At the r²SCAN level, AlIn2La3 [No. 164] shows an absorption of a small sphere in water (400 to 700 nm) of 17 μm²/μm³ and an absorption of a small sphere in water (700 to 1350 nm) of 3.6 μm²/μm³. At the r²SCAN level, Ga3IrSc8 [No. 186] shows an absorption of a small sphere in water (400 to 700 nm) of 16 μm²/μm³ and an absorption of a small sphere in water (700 to 1350 nm) of 4.3 μm²/μm³. At the r²SCAN level, Hf4N4Zr [No. 87] shows an absorption of a small sphere in water (400 to 700 nm) of 21 μm²/μm³ and an absorption of a small sphere in water (700 to 1350 nm) of 4.7 μm²/μm³. According to r²SCAN, MgGe2 [R-3m] has an absorption of a small sphere in water (400 to 700 nm) of 6.9 μm²/μm³ and an absorption of a small sphere in water (700 to 1350 nm) of 5.4 μm²/μm³. According to r²SCAN, In3La4Zn [No. 123] has an absorption of a small sphere in water (400 to 700 nm) of 18 μm²/μm³ and an absorption of a small sphere in water (700 to 1350 nm) of 4.4 μm²/μm³. According to r²SCAN, Ca2In5Sn5 [No. 2] has an absorption of a small sphere in water (400 to 700 nm) of 10 μm²/μm³ and an absorption of a small sphere in water (700 to 1350 nm) of 2.6 μm²/μm³. At the r²SCAN level, HfNbRh6 [No. 123] shows an absorption of a small sphere in water (400 to 700 nm) of 8.3 μm²/μm³ and an absorption of a small sphere in water (700 to 1350 nm) of 3.6 μm²/μm³. According to r2SCAN+rVV10, CsRhIrSb2 [I-4m2] has an absorption of a small sphere in water (400 to 700 nm) of 16 μm²/μm³ and an absorption of a small sphere in water (700 to 1350 nm) of 5.8 μm²/μm³.